DFT results

Calculations on AcLaSe3TeTl2 (Pm) with SevenNet-l3i5 (machine-learned potential) yield an energy of formation of -1.38 eV/atom.
Calculations on O8Ru2TaV (Imm2) with GGA-PBEsol yield an energy of formation of -1.92 eV/atom.
With HSE, we obtain for C4NbSi2W (P3m1) (remark: doubtful: it includes the strain energy of another functional's geometry) an energy of formation of 0.13 eV/atom.
With DFT-LDA, we obtain for Ir2RhSc4 (R-3m) (remark: doubtful: it includes the strain energy of another functional's geometry) an energy of formation of -0.92 eV/atom.